DFT results

When La2 Mg1 Sn9 in P4/mmm is calculated with DFT (PBEsol), the density of states within about 0.4 eV of the Fermi level is 0.503 states/eV per atom. We ran r2SCAN meta-GGA on the point defect Ta_{Ge} in L12 Fe3Ge (1 out of 8) and found that its density of states within about 0.4 eV of the Fermi level is 0.563 states/eV per atom, its spin polarisation near the Fermi level is -16.56 %, its net spin moment of the cell is 59.73 μB and its largest spin moment on one atom is 2.673 μB. When the neutral point defect Ti_{Pd} (12-fold site) in Pd5 Si1 Ti1 in P4/mmm (supercell size: 28 atoms) is calculated with HSE06 hybrid DFT, the density of states within about 0.4 eV of the Fermi level is 0.318 states/eV per atom. When Ca1 N2 Zr1 in Imma is calculated with HSE03+SOC, the density of states within about 0.4 eV of the Fermi level is 0.044 states/eV per atom. We ran HSE06 hybrid DFT on the point defect Tl_{In} in In1 Rh3 in I4/mmm (1 out of 8) and found that its density of states within about 0.4 eV of the Fermi level is 0.561 states/eV per atom. When a neutral Se vacancy (3-fold site) in Sb10Se3 in R-3m (52-atom cell) is calculated with rVV10, the density of states within about 0.4 eV of the Fermi level is 0.251 states/eV per atom. When the neutral point defect V_{Ga} in Ga2 O9 Sr3 Ta1 in P-3m1 (supercell size: 30 atoms) is calculated with r2SCAN meta-GGA, the density of states within about 0.4 eV of the Fermi level is 0.723 states/eV per atom. We ran r2SCAN+rVV10 on the point defect Br_{Se} (site 1 of 3) in S3 Se3 Sn2 Ta1 in P3m1 (16.7% Br doping) and found that its density of states within about 0.4 eV of the Fermi level is 0.315 states/eV per atom. We ran DFT-LDA on YTi2Pd9 in P4/mmm and found that its density of states within about 0.4 eV of the Fermi level is 0.351 states/eV per atom. We ran AM05 on the neutral point defect Zr_{i} in Ba3 O9 Ta2 Zr1 in P4/mmm (supercell size: 30 atoms) and found that its density of states within about 0.4 eV of the Fermi level is 0.258 states/eV per atom. When a neutral Fe-on-Pt antisite (next to 4 Fe and 8 Pt) in Fe4Pt5Ni4 in P-1 (26-atom cell) is calculated with HISS (remark: doubtful: the cells may be in different spin or electronic states, so their differences needn't come from the stated change), the density of states within about 0.4 eV of the Fermi level is 0.254 states/eV per atom, the spin polarisation near the Fermi level is -12.94 %, the net spin moment of the cell is 41.41 μB and the largest spin moment on one atom is 3.650 μB. We ran r2SCAN+SOC on Hf1 Se8 Ta1 Ti2 in Cm and found that its density of states within about 0.4 eV of the Fermi level is 0.382 states/eV per atom. We ran DFT (PBEsol) on the neutral point defect V_{Zr} (site 3 of 5) in Al3 In1 Zr12 in P4/mmm (supercell size: 32 atoms) and found that its density of states within about 0.4 eV of the Fermi level is 0.904 states/eV per atom. When the neutral point defect Au_{Ga} (next to 4 Au and 6 Cu) in Au3 Cu7 Ga4 in P-1 (supercell size: 28 atoms) is calculated with SG4, the density of states within about 0.4 eV of the Fermi level is 0.299 states/eV per atom. When Nb12PtSn3 in Pmmm is calculated with r2SCAN meta-GGA, the density of states within about 0.4 eV of the Fermi level is 0.975 states/eV per atom. When the point defect Hf_{Zr} (8-fold site) in Pb3 Zr5 in P63/mcm (1 out of 20) is calculated with DFT (PBEsol), the density of states within about 0.4 eV of the Fermi level is 0.710 states/eV per atom. We ran r2SCAN+SOC on the point defect Mg_{Ca} (8-fold site) in Ca2 Ga1 Ir2 Si1 in P4mm (1 out of 8) and found that its density of states within about 0.4 eV of the Fermi level is 0.346 states/eV per atom. When Ag1 In1 in P6/mmm is calculated with HSE06 hybrid DFT, the density of states within about 0.4 eV of the Fermi level is 0.321 states/eV per atom. We ran HSE06 hybrid DFT on the point defect Re_{Cu} (site 1 of 2) in famatinite (Cu3SbS4) (1 out of 12) and found that its density of states within about 0.4 eV of the Fermi level is 0.149 states/eV per atom. When RuNi6Zn in P4/mmm is calculated with r2SCAN meta-GGA, the density of states within about 0.4 eV of the Fermi level is 1.296 states/eV per atom. We ran HISS on the neutral point defect V_{Ta} (site 1 of 3) in Nb9 Ta7 in Pm-3m (supercell size: 32 atoms) and found that its density of states within about 0.4 eV of the Fermi level is 0.919 states/eV per atom. We ran r2SCAN meta-GGA on SnGe3C in Cm and found that its density of states within about 0.4 eV of the Fermi level is 0.115 states/eV per atom. We ran WC on the point defect Ca_{La} in Al4 Ge2 La2 Ni1 in I4/mmm (1 out of 8) and found that its density of states within about 0.4 eV of the Fermi level is 0.439 states/eV per atom. We ran rMS-RPBEl on the point defect Mn_{Ag} in Ag1 In1 Se2 in R-3m (1 out of 7) and found that its density of states within about 0.4 eV of the Fermi level is 0.215 states/eV per atom, its spin polarisation near the Fermi level is 12.69 %, its net spin moment of the cell is 4.955 μB and its largest spin moment on one atom is 4.324 μB. We ran WC on Cu2 Ge1 S2 Se1 in Imm2 and found that its density of states within about 0.4 eV of the Fermi level is 0.096 states/eV per atom. When the neutral point defect Np_{Al} in Al2 Np1 in Fd-3m (supercell size: 24 atoms) is calculated with PBEsol+SOC, the density of states within about 0.4 eV of the Fermi level is 1.711 states/eV per atom, the net spin moment of the cell is 20.78 μB, the largest spin moment on one atom is 3.307 μB and the largest orbital moment on one atom, in size is 3.123 μB. When Ti2Ru4PtAl3 in Cm is calculated with HSE06 hybrid DFT, the density of states within about 0.4 eV of the Fermi level is 0.270 states/eV per atom. When the neutral point defect V_{Fe} (site 3 of 6) in Fe14 Ge1 Mn1 in Cmmm (supercell size: 32 atoms) is calculated with r2SCAN meta-GGA, the density of states within about 0.4 eV of the Fermi level is 0.714 states/eV per atom, the spin polarisation near the Fermi level is -51.13 %, the net spin moment of the cell is 77.37 μB and the largest spin moment on one atom is 3.408 μB. When Nb1 Pt2 S8 Sn1 in C2/m is calculated with DFT-LDA, the density of states within about 0.4 eV of the Fermi level is 0.222 states/eV per atom. We ran r2SCAN+SOC on Au3 Ga4 Pd1 Y2 in C222 and found that its density of states within about 0.4 eV of the Fermi level is 0.441 states/eV per atom. We ran r2SCAN+SOC on the point defect Ir_{Cu} in Cu3 Sn1 in P63/mmc (1 out of 18) and found that its density of states within about 0.4 eV of the Fermi level is 0.299 states/eV per atom. We ran MS-PBEl on Sc3Pd2Al3Ga in P-6 and found that its density of states within about 0.4 eV of the Fermi level is 0.564 states/eV per atom.